{"formula": "Ra2EuBiO6", "sg": "#148", "xc": "r2SCAN meta-GGA", "magnetization M [μB per atom]": 0.00}